Crystal; Symmetry; Case; Method; Remark; Result
tetragonal MnPdN2; I-42d; -; DFT (PBEsol); -; mean atomic volume 10.9 Å3/atom
rhombohedral Zr2AuGa3; R-3m; -; HSE12; -; average DOS within approximately ±0.2 eV of the Fermi level 0.283 states/eV per atom
trigonal SrMgAg2In2; P-3m1; ε_biax = +1% in the (0001) plane, all other strains zero; DFT (PBEsol); doubtful; energy relative to the unstrained structure 2.206 meV/atom
monoclinic Mg2TaO3; C2/m; -; DFT (r2SCAN); -; mean atomic volume 9.9 Å3/atom
BaScIn2O6; R-3; -; WC; -; computed E_gap 0.00 eV
trigonal In2PdAu3Sn3; P3m1; -; vdW-DF2; -; average DOS within approximately ±0.2 eV of the Fermi level 0.356 states/eV per atom
rhombohedral MgZn3C4N8; R-3m; -; DFT (r2SCAN); -; "Voigt–Reuss–Hill shear modulus 32.49 GPa; modulus of elasticity (Hill average) 89.39 GPa; elastic constant C11 157.9 GPa; elastic constant C12 65.97 GPa; elastic constant C13 77.17 GPa"
triclinic C10H10O4Te2; P-1; -; DD-r2SCANH; -; computed E_gap 4.58 eV
AgAl3In2Se8; P-4; -; DFT (PBEsol); -; computed E_gap 0.62 eV
trigonal UBi2O6; P-3m1; -; hybrid DFT (HSE06); -; computed minimum vertical band gap 3.141 eV
tetragonal Y2Co4Si3P; P4mm; spin-polarized, FM; DFT (PBEsol); -; net magnetization 0.07 Bohr magnetons per atom
orthorhombic Ru2Rh4CoCu; C222; -; DFT (PBEsol); without LO-TO splitting; highest-frequency Γ mode without LO–TO splitting 261 cm^-1
tetragonal PtPd3Ni4; I4/mmm; ε_biax = +3% in the (001) plane, all other strains zero; DFT (PBEsol); -; "mean nearest-neighbor separation 2.630 Å; smallest first-neighbour distance of palladium 2.628 Å; distance from Pd to its farthest first-shell neighbor 2.746 Å"
monoclinic Ba2MgHgO4; P2/m; -; M06; -; computed E_gap 3.78 eV
tetragonal Co2Pd2Ni; I4mm; -; optPBE-vdW; -; net magnetization 0.89 Bohr magnetons per atom
trigonal NiPd3InBi; P3m1; -; DFT (PBEsol); -; formation enthalpy -0.21 eV/atom